Simulation summary

Task: estimate the DFT-r2SCAN result for DyCo(CN)₆ [P6₃/mmc].
Answer: hole eff. mass (ab plane) 9.6 mₑ and hole effective mass along the c axis 2.2 mₑ

Task: estimate the r²SCAN+U result for Li₂BaCoO₄ [I4̄2m].
Answer: hole eff. mass (ab plane) 2.7 mₑ and hole effective mass along the c axis 3.8 mₑ

Q: What does r²SCAN+rVV10 give for C₈H₂₂I₄N₂Pb [P2₁/c]?
A: The hole effective mass along the c axis is 0.43 mₑ and the hole effective mass along b is 0.46 mₑ.

Q: What does DFT-r2SCAN give for YPO₄ [Cmcm]?
A: The a-axis hole effective mass is 1.4 mₑ, the hole effective mass along b is 4.0 mₑ and the hole effective mass along the c axis is 8.2 mₑ.

Task: estimate the DFT-r2SCAN result for NaLi2YAs2 [P-3m1].
Answer: hole eff. mass (ab plane) 1.2 mₑ and hole effective mass along the c axis 0.13 mₑ

Task: estimate the DFT-r2SCAN result for GeO [P2₁2₁2₁].
Answer: hole effective mass along b 0.57 mₑ, a-axis hole effective mass 1.4 mₑ and hole effective mass along the c axis 2.0 mₑ

Q: What does r²SCAN+rVV10 give for Ga₂Te₂ICl [Cm]?
A: The hole effective mass along b is 0.31 mₑ, the mh* (30° from c*) is 1.8 mₑ and the hole effective mass along a direction 8° from [101̄] is 2.9 mₑ.

Task: estimate the DFT-r2SCAN result for Tl3DyAs2O6 [P-3m1].
Answer: hole eff. mass (ab plane) 1.9 mₑ and hole effective mass along the c axis 0.63 mₑ

Task: estimate the r²SCAN+rVV10 result for ordered GeTe₀.₂₅Se₀.₇₅ [Pmn2₁].
Answer: a-axis hole effective mass 0.11 mₑ, hole effective mass along b 0.14 mₑ and hole effective mass along the c axis 2.1 mₑ

Task: estimate the r²SCAN+rVV10 result for RbHg₂VBr₈ [P1̄].
Answer: hole effective mass along a direction 20° from [101̄] 3.9 mₑ, mh* (6° from b) 5.6 mₑ and hole effective mass along a direction 11° from [11̄1] 17 mₑ

Q: What does r²SCAN+rVV10 give for C8H13ClN2O4Pd [P21/m]?
A: The a-axis hole effective mass is 8.4 mₑ.

Q: What does r²SCAN+rVV10 give for ordered CaBr₁.₅Cl₀.₅ [C2/m]?
A: The hole effective mass at 20 degrees from the crystallographic c direction is 0.91 mₑ, the hole effective mass along b is 2.6 mₑ and the effective mass of holes at 20° to the bc-plane normal is 3.1 mₑ.

Q: What does DFT-r2SCAN give for Li₅AsS₄Br₂ [Amm2]?
A: The hole effective mass along b is 0.88 mₑ, the hole effective mass along the c axis is 3.9 mₑ and the a-axis hole effective mass is 5.7 mₑ.

Q: What does DFT-r2SCAN give for Ag₃SbCl₂F₆ [C2/m]?
A: The hole effective mass along a direction 26° from [101] is 1.4 mₑ, the hole effective mass along b is 1.9 mₑ and the hole effective mass along a direction 25° from [101̄] is 3.1 mₑ.

Q: What does r²SCAN+U give for Rb₃Tl₃CoF₈ [R3̄m]?
A: The hole eff. mass (ab plane) is 23 mₑ and the hole effective mass along the c axis is 9.9 mₑ.

Task: estimate the r²SCAN+rVV10 result for PbMgGe2Cl8 [P-1].
Answer: hole effective mass along a direction 22° from [011̄] 1.3 mₑ, hole effective mass along a direction 24° from [101] 2.5 mₑ and hole effective mass along a direction 13° from [11̄1̄] 4.8 mₑ

Q: What does DFT-r2SCAN give for Cs₄RbReO₆ [C2/m]?
A: The hole effective mass along a direction 8° from [101] is 3.8 mₑ, the hole effective mass along b is 7.7 mₑ and the hole effective mass along a direction 11° from [101̄] is 11 mₑ.

Task: estimate the DFT-r2SCAN result for Sr₂PdUO₆ [C2/m].
Answer: hole effective mass at 6 degrees from the crystallographic c direction 1.5 mₑ, hole effective mass along b 2.9 mₑ and effective mass of holes at 6° to the bc-plane normal 8.1 mₑ

Q: What does DFT-r2SCAN give for AgCuF₃ [P1̄]?
A: The hole effective mass at 2 degrees from the crystallographic c direction is 4.2 mₑ, the mh* (43° from b) is 6.5 mₑ and the effective mass of holes at 43° to the bc-plane normal is 7.2 mₑ.

Q: What does DFT-r2SCAN give for NaTlCrO₄ [P2₁/m]?
A: The hole effective mass at 2 degrees from the crystallographic c direction is 0.92 mₑ, the effective mass of holes at 2° to the bc-plane normal is 1.7 mₑ and the hole effective mass along b is 5.8 mₑ.

Q: What does DFT-r2SCAN give for InF3 [Pnma]?
A: The hole effective mass along b is 1.8 mₑ and the hole effective mass along the c axis is 26 mₑ.

Q: What does DFT-r2SCAN give for Li3AgNp2S6 [C2/m]?
A: The hole effective mass along b is 0.38 mₑ and the hole effective mass along the c axis is 1.2 mₑ.

Task: estimate the DFT-r2SCAN result for CsGaMo₂O₈ [P3̄m1].
Answer: hole eff. mass (ab plane) 3.0 mₑ and hole effective mass along the c axis 16 mₑ

Task: estimate the r²SCAN+U+rVV10 result for Rb3Cd2CrCl9 [C2/m].
Answer: mh* (12° from a) 0.65 mₑ, hole effective mass along b 3.2 mₑ and mh* (12° from c*) 3.5 mₑ